Simulation summary

* CdHfBr6 (P-31c, #163): r2SCAN+rVV10 theoretical density 5.20 g/cm3, energy relative to competing phases -1 meV atom⁻¹, E_coh per atom 3.49 eV per atom
* NaLiBa2F6 (Fm-3m, #225): r2SCAN+rVV10 theoretical density 5.21 g/cm3, energy relative to competing phases 36 meV atom⁻¹, E_coh per atom 5.01 eV per atom
* Li4NCl (R-3m): DFT-r2SCAN theoretical density 1.71 g/cm3, energy relative to competing phases -10 meV atom⁻¹, E_coh per atom 3.07 eV per atom
* NaAs (P212121, #19): DFT-r2SCAN theoretical density 3.37 g/cm3, energy relative to competing phases -23 meV atom⁻¹, E_coh per atom 2.49 eV per atom
* BaAlGeBi (I4/mmm, #139): DFT-PBE theoretical density 6.24 g/cm3, energy relative to competing phases 22 meV atom⁻¹, E_coh per atom 3.38 eV per atom, total DOS at the Fermi energy 0.26 per eV per atom
* WIr (P4/mmm, #123): DFT-r2SCAN theoretical density 20.98 g/cm3, energy relative to competing phases 6 meV atom⁻¹, E_coh per atom 7.84 eV per atom, total DOS at the Fermi energy 0.40 per eV per atom
* Rb4C12(CO3) (Pm, #6): r2SCAN+rVV10 theoretical density 3.03 g/cm3, energy relative to competing phases 50 meV atom⁻¹, E_coh per atom 6.17 eV per atom, total DOS at the Fermi energy 0.23 per eV per atom
* LiAu3Sn4 (P63mc, #186): DFT-PBE theoretical density 9.35 g/cm3, energy relative to competing phases -30 meV atom⁻¹, E_coh per atom 3.21 eV per atom, total DOS at the Fermi energy 0.30 per eV per atom
* AlPO4 (P63mc, #186): DFT-PBE theoretical density 1.88 g/cm3, energy relative to competing phases 15 meV atom⁻¹, E_coh per atom 5.85 eV per atom; vs experimental value: AlPO4 (phase not stated): density = 2.57 g/cm³ (single crystal)
* CsCuF5 (Immm): DFT-r2SCAN theoretical density 4.27 g/cm3, E_coh per atom 3.18 eV per atom
* Mg2MnN2 (I4/mmm, #139): DFT-r2SCAN theoretical density 3.69 g/cm3, energy relative to competing phases 153 meV atom⁻¹, E_coh per atom 3.90 eV per atom, total DOS at the Fermi energy 0.28 per eV per atom
* PtSi2B2P4 (P1, #1): DFT-PBE theoretical density 4.98 g/cm3, E_coh per atom 4.94 eV per atom
* LaZnNTe (Pna21, #33): DFT-r2SCAN theoretical density 5.95 g/cm3, energy relative to competing phases 27 meV atom⁻¹, E_coh per atom 4.24 eV per atom
* Pb2WO5 (P4mm, #99): r2SCAN+rVV10 theoretical density 8.06 g/cm3, E_coh per atom 5.42 eV per atom
* Rb2Au2Hg (Ibam, #72): DFT-PBE theoretical density 6.31 g/cm3, energy relative to competing phases 56 meV atom⁻¹, E_coh per atom 1.80 eV per atom
* HgSe (P43): DFT-r2SCAN theoretical density 6.01 g/cm3, energy relative to competing phases 84 meV atom⁻¹, E_coh per atom 1.67 eV per atom; vs experimental value: HgSe (F-43m): cohesive energy = 1.82 eV per atom (298 K); HgSe (cubic, F-43m): density = 8.21 g/cm³ (298 K)
* AgBaPrSe3 (Cmcm, #63): DFT-PBE theoretical density 5.94 g/cm3, energy relative to competing phases -44 meV atom⁻¹
* Pt(IO3)2 (P-1, #2): r2SCAN+D4 theoretical density 6.58 g/cm3, energy relative to competing phases 119 meV atom⁻¹
* Sr3Mg4Zn2N6 (P-3m1): DFT-r2SCAN theoretical density 4.54 g/cm3, energy relative to competing phases 57 meV atom⁻¹, E_coh per atom 3.65 eV per atom
* LiLuI2Br2 (P2/c, #13): r2SCAN+rVV10 theoretical density 5.06 g/cm3, E_coh per atom 3.69 eV per atom
* Ca2ScOsO6 (P21/c, #14): DFT-r2SCAN theoretical density 5.73 g/cm3, E_coh per atom 6.12 eV per atom
* Ca3Mg2Si2B12 (I4/mmm, #139): DFT-r2SCAN theoretical density 2.43 g/cm3, energy relative to competing phases 21 meV atom⁻¹, E_coh per atom 5.34 eV per atom, total DOS at the Fermi energy 0.13 per eV per atom
* RbFeF5 (P4/m, #83): r2SCAN+U theoretical density 3.42 g/cm3, energy relative to competing phases -1 meV atom⁻¹
* MgMnRh2 (P4/mmm, #123): DFT-r2SCAN theoretical density 8.34 g/cm3, energy relative to competing phases -9 meV atom⁻¹, E_coh per atom 4.42 eV per atom, total DOS at the Fermi energy 0.55 per eV per atom
* RhIrO4 (I41md, #109): DFT-r2SCAN theoretical density 9.47 g/cm3, energy relative to competing phases -3 meV atom⁻¹, E_coh per atom 4.96 eV per atom, total DOS at the Fermi energy 0.51 per eV per atom
* YScSbF (I4/mmm, #139): r2SCAN+rVV10 theoretical density 5.62 g/cm3, E_coh per atom 5.15 eV per atom, total DOS at the Fermi energy 0.276 per eV per atom
* CoGaF7 (P-1, #2): r2SCAN+U theoretical density 4.06 g/cm3
* CaAgN (I4/mmm, #139): r2SCAN+rVV10 theoretical density 4.94 g/cm3, energy relative to competing phases 120 meV atom⁻¹, E_coh per atom 3.88 eV per atom, total DOS at the Fermi energy 0.03 per eV per atom
* ScOCl (Pmmn, #59): r2SCAN+rVV10 theoretical density 2.90 g/cm3, E_coh per atom 6.12 eV per atom
* RbGd2F7 (C2/c): DFT-PBE theoretical density 5.24 g/cm3, energy relative to competing phases 26 meV atom⁻¹, E_coh per atom 5.42 eV per atom
* Au5SeS2 (C2/m): r2SCAN+D4 theoretical density 9.83 g/cm3, energy relative to competing phases 25 meV atom⁻¹
* NiCoAl2S4 (I-4, #82): DFT-r2SCAN theoretical density 3.50 g/cm3, E_coh per atom 4.40 eV per atom